DFT results

Ni4CuSn (C2/m, #12) was studied in r2SCAN, where its modulus of rigidity equals 63.2 GPa, its Young modulus equals 170 GPa, its transverse contraction ratio equals 0.35, its mass density equals 9.59 g cm⁻³, its bulk modulus of elasticity equals 186 GPa and its elastic anisotropy (universal index) equals 1.2.